First-principles data

* Tl2Sn2S3 (space group C2/c, no. 15): DFT-r2SCAN mean atomic volume 29 Å^3/atom
* LuScFe3Co (space group P213): DFT-r2SCAN formation energy per atom -0.2 eV atom⁻¹
* AgHg2InSe4 (space group I-42m, no. 121): r2SCAN+rVV10 mean atomic volume 28 Å^3/atom
* Mg3BeSe4 (space group P-43m, no. 215): DFT-HSE06 mean atomic volume 24 Å^3/atom
* NbSeBr (space group P21/m, no. 11): r2SCAN+rVV10 formation energy per atom -1.1 eV atom⁻¹
* Pb2CdWO6 (space group C2, no. 5): DFT-r2SCAN formation energy per atom -1.7 eV atom⁻¹
* MnCu4Te2 (space group R-3m, no. 166): r2SCAN+rVV10 net spin moment 0.0 μB/atom
* Rb2Al2H3 (space group Pmma): DFT-r2SCAN density ρ 2.11 g/cm3, E_compound − E_competing phases 80 meV per atom, cohesive energy of the solid 2.38 eV atom⁻¹, DOS(EF) 0.05 per eV per atom